Calculated properties

* Hf₂TaMn₃(011̄2) surface [P3̄m1]: r²SCAN surface energy σ 1.95 J m-2
* trirutile nickel tantalate(110) surface: r²SCAN+U surface energy σ 1.09 J m-2
* CdIn₄Sb₄S(312) surface [I4̄]: r²SCAN+rVV10 surface energy σ 0.51 J m-2
* HoRh3Ge7 [R-3c], (20-25) surface: r²SCAN+rVV10 surface energy σ 1.52 J m-2
* PbTi₂O₆(010) surface [Pbcn]: r²SCAN surface energy σ 1.08 J m-2
* Pd₅InSe(001) surface [P4/mmm]: r²SCAN+rVV10 surface energy σ 1.04 J m-2
* Sc₅Ge₂Se₂(100) surface [Cmce]: r²SCAN surface energy σ 0.57 J m-2
* Sc₃MgAu₄(112̄0) surface [R3̄m]: r²SCAN surface energy σ 1.18 J m-2
* CdBeSe2 [Pna21], (320) surface: r²SCAN surface energy σ 0.37 J m-2
* Mn₃Al₂B₂(041) surface [Cmmm]: r²SCAN surface energy σ 1.89 J m-2
* Ce₂Ni₃ZnSi₄(100) surface [P4̄m2]: r²SCAN surface energy σ 1.60 J m-2
* wurtzite-derived magnesium germanium nitride(210) surface: r²SCAN surface energy σ 2.01 J m-2
* inverse spinel nickel ferrite(211) surface [Imma]: r²SCAN (remark: may be polar) surface energy σ 1.53 J m-2
* molybdenum trioxide(102) surface [Pbcn]: GGA-PBEsol surface energy σ 0.37 J m-2
* AlTi₂O₅(100) surface [Cmcm]: r²SCAN surface energy σ 1.08 J m-2
* Zr4FeN2 [Cmcm], (023) surface: r²SCAN surface energy σ 1.99 J m-2